At the DFT-r2SCAN level, chalcopyrite ZnSiP₂ (space group I4̄2d) shows an ε_∞ (r2SCAN) of 9.45. When it is measured, the electronic permittivity is 9.26 (in the basal plane, 300 K, infrared reflectivity). At the DFT-r2SCAN level, TlC4N3 (space group P-1) shows an ε_∞ (r2SCAN) of 3.04. At the DFT-r2SCAN level, LiNbWO₆ (space group R3) shows an ε_∞ (r2SCAN) of 5.21. According to DFT-r2SCAN, K₃Nb(O₂)₄ (space group I4̄2m) has an ε_∞ (r2SCAN) of 2.71. At the DFT-r2SCAN level, RbZnP (space group P4/nmm) shows an ε_∞ (r2SCAN) of 7.25. At the DFT-r2SCAN level, Cu₂CoRhO₄ (space group P2/m) shows an ε_∞ (r2SCAN) of 10.29. At the DFT-r2SCAN level, CsSb₂F₇ (space group Fmm2) shows an ε_∞ (r2SCAN) of 2.44. At the DFT-r2SCAN level, AgMoO₂(AsO₄) (space group P2₁/c) shows an ε_∞ (r2SCAN) of 4.34. At the DFT-r2SCAN level, Sr₃(BO₃)₂ (space group R3̄c) shows an ε_∞ (r2SCAN) of 2.96. According to DFT-r2SCAN, SbSBr (space group Pnma) has an ε_∞ (r2SCAN) of 7.53. At the DFT-r2SCAN level, ZnAlPS (space group R3m) shows an ε_∞ (r2SCAN) of 6.34. According to DFT-r2SCAN, CaLaO(BO₃) (space group P6̄2m) has an ε_∞ (r2SCAN) of 3.45.